PBE+D3(BJ) predicts that a 2D form of Ga2TeSe (#160) (2 layers) has a mean distance to the nearest neighbour of 2.512 Å, a height between the outermost atoms of 13.00 Å and a mean spacing of the layers of 8.115 Å.